## coloradoite (HgTe), -2.4% biaxial strain parallel to (001)
WC results
lowest optical phonon at the zone centre (negative if imaginary): 132.0 cm⁻¹

## Ga3AlN4 (R3m)
GFN1-xTB (tight binding) results
lowest optical phonon at the zone centre (negative if imaginary): 74.43 cm⁻¹

## HfZrZnIn (P4mm)
HSE03 results
lowest optical phonon at the zone centre (negative if imaginary): 90.06 cm⁻¹

## YLa2Al (P4/mmm), lattice fixed to that of MgLa2Y
PET-OMAD-S (machine-learned potential) results
remark: doubtful: it relaxed to a cell whose proportions differ from the given one's by over 8%
lowest optical phonon at the zone centre (negative if imaginary): -69.76 cm⁻¹

## CoW2Ti (Imm2)
MACE-MPA-0 (machine-learned potential) results
lowest optical phonon at the zone centre (negative if imaginary): 104.2 cm⁻¹

## 27R-SiC (R3m), +1% uniaxial deformation along [0001]
DFT (PBEsol) results
lowest optical phonon at the zone centre (negative if imaginary): 97.92 cm⁻¹
mean electronic relative permittivity: 7.218
long-wavelength refractive index (mean over directions): 2.687
birefringence (extraordinary less ordinary index): 0.069
expt.: unstrained SiC (3C, F-43m): electronic permittivity 6.5; unstrained SiC (hexagonal (moissanite), P63mc): refractive index 2.65 (single crystal); unstrained SiC (hexagonal (synthetic moissanite), P63mc): size of the birefringence 0.043 (single crystal, at 589 nm)

## Zn3Hg3Se4Te2 (Cm)
PET-OMat-S+D3(BJ) (machine-learned potential) results
lowest optical phonon at the zone centre (negative if imaginary): 16.62 cm⁻¹

## AlIr3Ti2 (P4/mmm)
r2SCAN meta-GGA results
lowest optical phonon at the zone centre (negative if imaginary): 67.69 cm⁻¹